Calculated properties

Q: What does PBE+D3(BJ) give for MgCdTe$_{2}$ [P$\bar{4}$m2] (+1.2% uniaxial strain along [001])?
A: The frequency of the lowest Γ-point optical mode (negative values denote imaginary frequencies) is 43.19 cm-1.